Simulation summary

- (2×1)-reconstructed Si(100) surface with each dimer atom capped by a single Cl, etch step (*Si)2(*SiCl)SiCl + MeOH(g) → (*Si)2(*SiCl)Si(OCH3) + HCl(g) (MeOH replacing Cl), supercell cross-section 1.18 nm²: HSE06-D3(BJ)//r²SCAN+rVV10 with a ωB97M-V cluster correction (remark: r2SCAN+rVV10 missed its lab check on barriers) activation energy from the adsorbed state 0.57 eV, transition state energy E_TS referenced to the free reactants 0.40 eV, reverse barrier height measured from the adsorbed product state 0.26 eV, maximum energy increase from any state to any later state along the reaction path, counting desorption 0.57 eV